Computed values

| compound | system | method | remark | result |
|---|---|---|---|---|
| reaction CCCC* → 2 C2* on Si-terminated MnP-type RhSi(011) (axes b < a < c) | - | RPBE//rev-vdW-DF2 | - | activation barrier from the adsorbed reactant 2.31 eV |
| reaction Ru(C6H6)(chd)* → Ru(cyclo[CCHCHCHCHCH])(chd)* + H* on Ru(0001) precovered with 7.5 O per nm² | 1.59 nm² cell, chd: 1,3-cyclohexadiene | optB88-vdW//rev-vdW-DF2 | the same calculation in rev-vdW-DF2 missed its lab check on clean surfaces' barriers; the barrier may be too high, as the path starts above the reactants' lowest state | activation barrier from the adsorbed reactant 0.88 eV; energy of the transition state less that on the clean surface, both relative to the gas 0.47 eV |
| SiH2CH3* decomposition to CH3* + SiH2* on an Si-terminated PtSi(011) slab with axes labelled so that b < a < c | - | rev-vdW-DF2 | this method missed its lab check | activation barrier from the adsorbed reactant 1.17 eV |
| bond scission of adsorbed SiSiSi that gives Si2* and Si* on rhodium (211) | - | optB88-vdW//rev-vdW-DF2 | the same calculation in rev-vdW-DF2 missed its lab check; an adsorbate's atoms are at most weakly bonded to each other; the barrier may be too low, as DFT didn't follow the whole path | activation barrier from the adsorbed reactant 0.42 eV |